Calculated properties

Formula & System & Method & Remark & Result \\
\hline
Ga2O3 (amorphous) & O atom (bonded to 3 Ga at 1.85 to 1.88 Å), defect-free, melt-quenched sample 3 & r2SCAN & such values missed their lab check; a learned potential made the glass & C_Q(¹⁷O) 5.82 MHz; quadrupolar asymmetry 0.38 \\
reduced-density amorphous InGaZnO4 (ρ = 5.24 g cm⁻³) & O atom (bonded to 1 Ga and 2 Zn at 1.84 to 1.95 Å), defect-free, melt-quenched sample 7 & r2SCAN & such values missed their lab check; a learned potential made the glass & C_Q(¹⁷O) 5.52 MHz; quadrupolar asymmetry 0.59 \\
amorphous In-Ga-Zn oxide (In:Ga:Zn = 1:1:2) & O atom (bonded to 1 Ga and 2 Zn; to 1 In, 1 Ga and 2 Zn without the defect; 2.88 Å from the defect) at an O vacancy holding one H (charge -1; as H on metal; the missing O was bonded to 2 In and 2 Zn; nearest metals In at 1.7 Å, Zn at 1.9 Å, Zn at 2.0 Å, Zn at 2.6 Å and Zn at 3.3 Å) & r2SCAN & such values missed their lab check; a learned potential made the glass; it may ionize in a larger cell; metals trap two of the electrons, and in HSE06 such forms are almost never as stable as charge +1; includes a lasting rearrangement of the glass & C_Q(¹⁷O) -3.75 MHz; quadrupolar asymmetry 0.61 \\
amorphous In-Ga-Zn oxide (In:Ga:Zn = 1:3:2) & O atom (bonded to 3 Ga at 1.84 to 2.08 Å), defect-free, quenched sample 7 & LAK on r2SCAN geometries & such values missed their lab check; a learned potential made the glass & C_Q(¹⁷O) 4.73 MHz \\
In-Ga-Zn oxide (amorphous, 2:2:1 metal atomic ratio) & O atom (bonded to 3 In and 1 Ga at 1.94 to 2.34 Å), defect-free, melt-quenched sample 7 & LAK on r2SCAN geometries & such values missed their lab check; a learned potential made the glass & C_Q(¹⁷O) -2.50 MHz \\
amorphous indium zinc oxide with an atomic In:Zn ratio of 1:2 & O atom (neighbours Zn at 1.96 Å (which has 4 O), In at 2.07 Å (4 O), In at 2.12 Å (6 O), Zn at 2.49 Å (4 O); 2.58 Å from the defect) at interstitial H (charge -1; as H on metal; nearest metals Zn at 1.7 Å, Zn at 1.8 Å, In at 2.1 Å, Zn at 3.1 Å and Zn at 3.7 Å) & HSE06 on r2SCAN geometries & such values missed their lab check; a learned potential made the glass; usually not the lowest form at this charge & C_Q(¹⁷O) 5.13 MHz; quadrupolar asymmetry 0.13 \\
amorphous In-Ga-Zn oxide (In:Ga:Zn = 5:1:3) & O atom (bonded to 4 In; 3.64 Å from the defect) at an O vacancy holding one H (charge +1; as H on metal; the missing O was bonded to 2 In and 2 Zn; nearest metals Zn at 1.7 Å, In at 2.5 Å, In at 2.7 Å, Zn at 2.8 Å and Ga at 3.1 Å) & LAK on r2SCAN geometries & such values missed their lab check; a learned potential made the glass; includes a lasting rearrangement of the glass; the sign means little, as η is near 1 & C_Q(¹⁷O) 1.12 MHz \\
In-Ga-Zn oxide (amorphous, 2:1:2 metal atomic ratio) & O atom (of a hydroxyl; neighbours Ga at 1.93 Å (which has 5 O), Zn at 2.12 Å (5 O), In at 2.27 Å (5 O); H at 1.017 Å; 1.02 Å from the defect) at an O vacancy holding two H (charge +2; as one H on metal and a hydroxyl; the missing O was bonded to 2 In, 1 Ga and 1 Zn; nearest metals Zn at 1.9 Å, In at 2.2 Å, Ga at 2.4 Å, In at 2.6 Å and Zn at 3.2 Å) & HSE06 on r2SCAN geometries & such values missed their lab check; a learned potential made the glass; the sign means little, as η is near 1 & C_Q(¹⁷O) 3.47 MHz; quadrupolar asymmetry 0.81 \\
amorphous indium zinc oxide with an atomic In:Zn ratio of 5:1 & O atom (bonded to 3 In; 3.28 Å from the defect) at interstitial H (charge +1; as a hydroxyl; nearest metals In at 2.6 Å, In at 2.7 Å, In at 2.7 Å, In at 2.8 Å and In at 3.0 Å) & HSE06 on r2SCAN geometries & such values missed their lab check; a learned potential made the glass & C_Q(¹⁷O) 5.94 MHz \\
In-Ga-Zn oxide (amorphous, 2:1:1 metal atomic ratio) & O atom (bonded to 2 In and 1 Ga at 1.91 to 2.09 Å), defect-free, melt-quenched sample 1 & r2SCAN & such values missed their lab check; a learned potential made the glass & C_Q(¹⁷O) 4.45 MHz; quadrupolar asymmetry 0.41 \\
In-Ga-Zn oxide (amorphous, 4:2:3 metal atomic ratio) & O atom (of a hydroxyl; neighbours Ga at 1.95 Å (which has 3 O), Zn at 2.26 Å (4 O), In at 2.35 Å (5 O); H at 1.022 Å; 1.02 Å from the defect) at interstitial H (charge -1; as a hydroxyl; nearest metals Zn at 2.3 Å, Ga at 2.3 Å, Zn at 2.6 Å, Zn at 2.7 Å and In at 2.7 Å) & HSE06 on r2SCAN geometries & such values missed their lab check; a learned potential made the glass; metals trap two of the electrons, and in HSE06 such forms are almost never as stable as charge +1 & C_Q(¹⁷O) -2.44 MHz; quadrupolar asymmetry 0.38 \\
amorphous indium gallium oxide with an atomic In:Ga ratio of 1:2 & O atom (bonded to 2 In and 2 Ga at 1.90 to 2.23 Å), defect-free, melt-quenched sample 1 & LAK on r2SCAN geometries & such values missed their lab check; a learned potential made the glass & C_Q(¹⁷O) -2.75 MHz \\
amorphous gallium zinc oxide with an atomic Ga:Zn ratio of 1:2 & O atom (bonded to 2 Ga and 1 Zn at 1.81 to 1.99 Å) (the higher in coupling of 2 such), defect-free, melt-quenched sample 1 & r2SCAN with semicore states & such values missed their lab check; a learned potential made the glass & C_Q(¹⁷O) 5.23 MHz \\
amorphous In-Ga oxide (In:Ga = 3:1) & O atom (bonded to 2 In and 1 Ga; 3.41 Å from the defect) at an O vacancy (charge 0; the missing O was bonded to 2 In and 1 Ga; nearest metals Ga at 1.6 Å, In at 2.0 Å, In at 2.6 Å, In at 2.9 Å and In at 3.7 Å) & r2SCAN & such values missed their lab check; a learned potential made the glass & C_Q(¹⁷O) 6.06 MHz; quadrupolar asymmetry 0.42 \\
In-Ga-Zn oxide (amorphous, 3:1:2 metal atomic ratio) & O atom (bonded to 2 In and 1 Ga; 2.91 Å from the defect) at interstitial H (charge -1; as H on metal; nearest metals Zn at 1.8 Å, In at 1.9 Å, In at 2.8 Å, Zn at 3.1 Å and Ga at 3.3 Å) & HSE06 on r2SCAN geometries & such values missed their lab check; a learned potential made the glass; usually not the lowest form at this charge & C_Q(¹⁷O) 5.63 MHz \\
In-Ga-Zn oxide (amorphous, 5:1:6 metal atomic ratio) & O atom (bonded to 4 In; 3.06 Å from the defect) at an O vacancy holding two H (charge +2; as one H on metal and a hydroxyl; the missing O was bonded to 3 In; nearest metals In at 2.0 Å, In at 2.3 Å, In at 2.6 Å, In at 2.9 Å and In at 3.3 Å) & HSE06 on r2SCAN geometries & such values missed their lab check; a learned potential made the glass & C_Q(¹⁷O) -1.75 MHz \\
amorphous indium zinc oxide with an atomic In:Zn ratio of 1:3 & O atom (bonded to 1 In and 3 Zn; 3.20 Å from the defect) at interstitial H (charge -1; as a hydroxyl; nearest metals Zn at 2.2 Å, In at 2.4 Å, Zn at 2.5 Å, In at 2.6 Å and Zn at 2.6 Å) & HSE06 on r2SCAN geometries & such values missed their lab check; a learned potential made the glass; it may ionize in a larger cell; metals trap two of the electrons, and in HSE06 such forms are almost never as stable as charge +1; includes a lasting rearrangement of the glass & C_Q(¹⁷O) 1.68 MHz \\
In-Ga-Zn oxide (amorphous, 1:1:4 metal atomic ratio) & O atom (bonded to 1 Ga and 2 Zn; 3.27 Å from the defect) at an O vacancy holding one H (charge -1; as H on metal; the missing O was bonded to 4 Zn; nearest metals Zn at 1.9 Å, Zn at 2.1 Å, Zn at 2.1 Å, Zn at 2.8 Å and Zn at 3.0 Å) & HSE06 on r2SCAN geometries & such values missed their lab check; a learned potential made the glass; it may ionize in a larger cell; metals trap two of the electrons, and in HSE06 such forms are almost never as stable as charge +1 & C_Q(¹⁷O) -4.26 MHz \\